Calculated properties

With DFT-PBEsol, we obtain for a single Co adatom on Mo(1 ML, pseudomorphic)/Ru(0001) (remark: not checked against measurements; functionals disagree on its spin; the added element's arrangement is assumed) a lowest hopping diffusion barrier of 0.314 eV.
Calculations on an isolated Mo adatom on 2 ML of pseudomorphic Ag on W(110) with r²SCAN+rVV10 (remark: not checked against measurements; a lower site may have been missed; the added element's arrangement is assumed) yield a lowest hopping diffusion barrier of 0.219 eV and an Ea (exchange mechanism, adatom with surface atom) of 0.842 eV.
With DFT-PBEsol, we obtain for a single Si adatom on the Cu(100) surface (remark: the same calculation in r2SCAN+rVV10 missed its lab check on barriers) a lowest hopping diffusion barrier of 0.948 eV and an Ea (exchange mechanism, adatom with surface atom) of 0.622 eV.
With DFT-PBEsol, we obtain for a single Ru adatom on the Mo(110) surface alloy with 25 at.% Mn in the outermost layer (remark: not checked against measurements; a lower route may have been missed; the added element's arrangement is assumed) a lowest hopping diffusion barrier of 0.813 eV.
With RPBE, we obtain for a homoepitaxial Co adatom on Co(10-10) (remark: the same calculation in r2SCAN+rVV10 missed its lab check on barriers) a lowest hopping diffusion barrier of 0.159 eV, a second-lowest directional hopping barrier for surface diffusion of 0.907 eV and an Ea (exchange mechanism, adatom with surface atom) of 1.026 eV.
Calculations on a single Rh adatom on Si(100)-(2×1), with one Cl on each dimer atom with r²SCAN+rVV10 (remark: this method missed its lab check on barriers; the search for paths was incomplete; the adatom is metastable, as it's lower once it enters or rearranges the surface; it may sink or react before it hops; a saddle lies slightly off the traced path; it lies within the top layers, so is no ordinary adatom) yield a lowest hopping diffusion barrier of 0.624 eV and a second-lowest directional hopping barrier for surface diffusion of 1.129 eV.
With DFT-PBEsol, we obtain for a single adsorbed molybdenum atom on a pseudomorphic molybdenum double layer supported on Ta(110) (remark: not checked against measurements; the added element's arrangement is assumed) a lowest hopping diffusion barrier of 0.637 eV.
Calculations on a single N adatom on the Ir(111) surface with DFT-PBEsol (remark: the same calculation in r2SCAN+rVV10 missed its lab check on barriers) yield a lowest hopping diffusion barrier of 0.745 eV.